Compound & System & Method & Remark & Result \\
\hline
thermal ALD of Ru on Ru(0001) from Ru(dmbd)(CO)3, then O2, then H2 & doses: 10 Pa for 2 s then 100 Pa for 10 s then 100 Pa for 10 s, with 5 s purges, dmbd: 2,3-dimethylbutadiene & a mean-field microkinetic model on rev-vdW-DF2 (worse than guessing on published processes) & this model missed its lab check; the model has no sink for the precursor's carbon, so any that stays limits growth; self-limited growth & net Ru GPC at 200 °C 2.9 atoms/nm²; net Ru GPC at 300 °C 2.9 atoms/nm²; net Ru GPC at 400 °C 2.9 atoms/nm² \\
thermal ALD of RuSi on Ru/Si-terminated CsCl-type RuSi(110) from Ru(acac)3, then SiH2I2 & doses: 10 Pa for 2 s then 100 Pa for 10 s, with 5 s purges, acac: acetylacetonate & a mean-field microkinetic model on rev-vdW-DF2 (worse than guessing on published processes) & this model missed its lab check; the model has no sink for the precursor's carbon, so any that stays limits growth; saturation is unsure, as dense layers rebuild the surface; no growth of RuSi, with solid C favoured; that may be false, as this functional puts deposition too far uphill & net Ru GPC at 400 °C 0.022 atoms/nm²; net Si GPC at 400 °C 0.033 atoms/nm² \\